compound  symmetry  functional  ΔE_f [eV per atom]  measured
KSbO3  P-31m  r2SCAN  -1.7  -
Pd3Tl2Se2  R-3m  r2SCAN  -0.4  -
monoclinic P2O2F4  P21/m  r²SCAN+rVV10  -2.4  -
hexagonal SnRhLu  P-62m  PBE  -0.8  -
monoclinic CoTl3F6  C2/m  r²SCAN+U  -2.1  -
monoclinic ReMn2NiO6  P21/c  r²SCAN+U  -1.8  -
cubic Be12PtLa  Fm-3c  r²SCAN+rVV10  -0.1  -
hexagonal Mo2Zr3Ge3B  P63/mcm  r2SCAN  -0.7  -
orthorhombic SnRb2Br4  Cmce  r²SCAN+rVV10  -1.5  -
orthorhombic AgCsTe  Cmcm  r²SCAN+rVV10  -0.7  -
tetragonal silver iodide  P42/ncm  r²SCAN+D4  -0.2  AgI (hexagonal, P63mc): formation enthalpy -62 kJ/mol, or -0.321 eV/atom (298 K)
Lu2O2Se  P-3m1  r2SCAN  -3.4  -
Cs2Pt  P63/mmc  HSE06  0.0  -
monoclinic FeAgK2Cl6  P21/c  r²SCAN+rVV10  -1.6  -
tetragonal AlNi4Mn3  P4/mmm  r2SCAN  -0.4  -
trigonal magnesium sulfate  P3121  r2SCAN  -2.1  MgSO4 (Cmcm): formation enthalpy -1284.9 kJ/mol (298 K)
cubic MnCo2Se4  Fd-3m  r2SCAN  -0.5  -
orthorhombic Be2Zr7Te2  Imm2  r2SCAN  -0.4  -
NaCuV2O6  C2/c  r2SCAN  -2.2  -
tetragonal Eu4H3Cl5  P-42m  r2SCAN  -2.0  -
tetragonal tungsten oxytetrachloride  I4  r²SCAN+rVV10  -1.4  formation enthalpy -161.7 kcal/mol
MnIr3Ga2  P4/mmm  r2SCAN  -0.5  -
trigonal TiMnNaBr6  P312  r²SCAN+U+rVV10  -1.4  -
rhombohedral Rb2CaSe2O6  R-3m  r2SCAN  -1.8  -